We ran N12 on PtCu<sub>6</sub> (R-3) and found that its density of states within about 0.4 eV of the Fermi level is 0.299 states/eV per atom.
When a neutral molybdenum vacancy (8-fold site) in Ta<sub>2</sub>WMo<sub>2</sub> (Fmm2) (35-atom cell) is calculated with DFT (r2SCAN), the density of states within about 0.4 eV of the Fermi level is 0.669 states/eV per atom.